DFT results

Within revPBE, Ag3 Bi1 (space group P-6m2) (remark: doubtful: it includes the strain energy of another functional's geometry) is found to have an energy relative to the Pm-3m structure of 86.28 meV/atom.

lead metastannate (space group P4mm) was studied in DFT (PBE), where its energy relative to the Pm-3m structure equals -22.63 meV/atom.

Within DFT (r2SCAN), tetragonal SZO (space group I4/mcm) (remark: doubtful: it includes the strain energy of another functional's geometry) is found to have an energy relative to the Pm-3m structure of -40.43 meV/atom.

cubic barium tin oxide (space group Pm-3m) (P4mm symmetry prior to optimization) was studied in rigid-ion Morse (force field), where its energy relative to the Pm-3m structure equals 0.00 meV/atom.

STO (space group P4mm) was studied in DFT (PBE), where its energy relative to the Pm-3m structure equals -1.67 meV/atom.

tetragonal SrSnO3 (space group I4/mcm) was studied in MACE-MPA-0 (machine-learned potential), where its energy relative to the Pm-3m structure equals -35.64 meV/atom.

tungsten(VI) oxide (space group P4/nmm) was studied in DFT (PBEsol), where its energy relative to the Pm-3m structure equals -19.24 meV/atom.

cubic perovskite PTO (starting symmetry: Pmmm) was studied in hybrid DFT (HSE06) (remark: doubtful: it includes the strain energy of another functional's geometry), where its energy relative to the Pm-3m structure equals 0.01 meV/atom.

Within DFT (r2SCAN), LN (space group Pnma) (remark: doubtful: it includes the strain energy of another functional's geometry) is found to have an energy relative to the Pm-3m structure of -158.4 meV/atom.

wurtzite gallium antimonide (starting prototype: wurtzite) was studied in DFT (PBEsol), where its energy relative to the Pm-3m structure equals -220.7 meV/atom.

Within revPBE, PZO (space group P4mm) (remark: doubtful: it includes the strain energy of another functional's geometry) is found to have an energy relative to the Pm-3m structure of -34.86 meV/atom.

rhombohedral antimony was studied in DFT (PBEsol) (remark: doubtful: it includes the strain energy of another functional's geometry), where its energy relative to the Pm-3m structure equals -34.41 meV/atom.

hcp tin (space group P63/mmc) was studied in DFT (LDA) (remark: doubtful: it includes the strain energy of another functional's geometry), where its energy relative to the Pm-3m structure equals 15.75 meV/atom.

Within DFT (PBEsol), BiGaO3 (space group R3c) is found to have an energy relative to the Pm-3m structure of -155.1 meV/atom.

silicon (space group Cmcm) was studied in DFT (LDA), where its energy relative to the Pm-3m structure equals -7.17 meV/atom.

Within DFT (PBEsol), RbCdBr3 (space group P63/mmc) is found to have an energy relative to the Pm-3m structure of -26.65 meV/atom.